Calculated properties

Task: estimate the r2SCAN result for LaAg2Zn (Cmcm, no. 63).
Answer: electronic density of states at the Fermi level N(EF) 0.68 per eV per atom

Q: What does r2SCAN+rVV10 give for tantalum triselenide (TaSe3) (P21/m, no. 11)?
A: The average QTAIM charge of Ta is 1.81 e and the average QTAIM charge of Se is -0.60 e.

Task: estimate the r2SCAN+rVV10 result for Ba8AuSb5 (I-4, no. 82).
Answer: hole eff. mass (ab plane) 1.1 m0 and mh* (∥ c) 2.0 m0

Q: What does r2SCAN+rVV10 give for AgCdTeBr (R3m, no. 160)?
A: The ab-plane effective electron mass is 0.16 m0 and the electron effective mass along the c axis is 0.17 m0.

Q: What does r2SCAN give for Cu3GeSe4 (I-42m)?
A: The Vzz(Ge) is -0.01 ×10²¹ V/m², the Vzz(Se) is 28.0 ×10²¹ V/m² and the asymmetry parameter of the electric field gradient at Se is 0.03.

Task: estimate the r2SCAN result for Co5Al (P-62m).
Answer: calculated Eg 0.00 eV

Task: estimate the r2SCAN result for IrPd2Zn4 (I4/mmm, no. 139).
Answer: CIE L* 78, color coordinate a* -3, colour coordinate b* 4 and CIELAB chroma C* 4

Q: What does r2SCAN+rVV10 give for C18H20CuN6O14 (P-1, no. 2)?
A: The number of 2p electrons per nitrogen atom in filled states is 2.3, the occupied N 2p band centre relative to the VBM is -7.90 eV, the number of 1s electrons per hydrogen atom in filled states is 0.6 and the occupied H 1s band centre relative to the VBM is -5.60 eV.

Q: What does r2SCAN give for HfSbS (C2/m)?
A: The electronic density of states at the Fermi level N(EF) is 0.30 per eV per atom.

Q: What does HSE06 give for Sr2Ni12Ge7 (P-6)?
A: The calculated Eg is 0.00 eV.

Task: estimate the r2SCAN result for Mn2HfS4 (P4122).
Answer: cohesive energy with SOC 4.85 eV per atom

Task: estimate the r2SCAN result for In5Al (P4/mmm, no. 123).
Answer: mean atomic volume 24.6 Å3/atom

Q: What does r2SCAN give for Rb3KZn2Pb2 (Pm, no. 6)?
A: The energy above hull (E_hull) is 9 meV per atom, the crystal binding energy relative to isolated atoms is 1.66 eV per atom, the calculated density is 4.41 g/cm³ and the ΔEf with SOC is -0.216 eV per atom.

Task: estimate the r2SCAN result for FeIr2 (C2/m).
Answer: elastic constant C44 135 GPa, elastic constant C55 133 GPa, elastic constant C66 107 GPa, elastic constant C15 -16.1 GPa, elastic constant C25 14.4 GPa and elastic constant C35 2.0 GPa

Task: estimate the r2SCAN result for MgAgAl2 (Cmcm, no. 63).
Answer: Vzz(Al) -0.67 ×10²¹ V/m², asymmetry parameter of the electric field gradient at Al 0.22, magnitude of the Al quadrupole coupling constant 2.36 MHz and highest NQR transition frequency for Al 0.702 MHz

Q: What does r2SCAN give for TaCr2 (P63/mmc, no. 194)?
A: The elastic constant C11 is 387 GPa, the elastic constant C12 is 201 GPa, the elastic constant C13 is 188 GPa, the elastic constant C33 is 412 GPa and the elastic constant C44 is 73.6 GPa.

Task: estimate the r2SCAN result for BaEu2Si3O10 (P21/m, no. 11).
Answer: onset of opposite-spin states below the top of the valence band 0.47 eV and spin splitting between the conduction band edges 3.77 eV

Task: estimate the r2SCAN+rVV10 result for NaLiHfCl6 (P-31c, no. 163).
Answer: energy above hull (E_hull) 0.0 meV per atom, crystal binding energy relative to isolated atoms 4.12 eV per atom, calculated density 3.30 g/cm³ and ΔEf with SOC -2.190 eV per atom

Task: estimate the r2SCAN result for BaMg2Ag2Ga2 (R-3m, no. 166).
Answer: position of the reflectivity dip 550 nm and R at the reflectance dip 38 %

Task: estimate the HSE06 result for NaCl-type lanthanum monoarsenide.
Answer: calculated Eg 0.00 eV

Task: estimate the r2SCAN result for ZrCuSn2 (P4/nmm, no. 129).
Answer: unscreened Drude plasma energy 4.41 eV, minimum unscreened ħω_p over polarizations 3.58 eV, energy of the lowest plasmon mode 15.31 eV, solar energy absorption of an opaque layer 44 %, luminous transmittance T_lum for a 10 nm thin film 19 % and width of the energy range where the principal components of Re ε differ in sign 0.00 eV

Q: What does r2SCAN+U give for KCu(HSeO3)2Br (P2/c)?
A: The magnitude of the Cu quadrupole coupling constant is 89.6 MHz, the highest NQR transition frequency for Cu is 46.3 MHz, the Vzz(H) is 2.75 ×10²¹ V/m², the asymmetry parameter of the electric field gradient at H is 0.14, the magnitude of the H quadrupole coupling constant is 0.190 MHz and the highest NQR transition frequency for H is 0.149 MHz.

Q: What does r2SCAN give for Hg2P3Cl (C2/c, no. 15)?
A: The Pugh's ratio B/G is 2.12, the longitudinal wave speed cL is 3.74 km s⁻¹, the vt is 2.01 km s⁻¹, the average sound velocity is 2.25 km s⁻¹, the Debye temperature θD is 238 K and the κ_min is 0.55 W m⁻¹ K⁻¹.

Task: estimate the r2SCAN+rVV10 result for NaAuCl6 (C2/m).
Answer: conduction-band mass along the layers 3.4 m0, electron DOS mass mde 8.0 m0, conduction-band effective DOS at 300 K 5.7e+20 cm⁻³, energy distance from the lowest conduction band to the next 0.13 eV, mh* 3.1 m0 and effective mass of holes within the layers 7.2 m0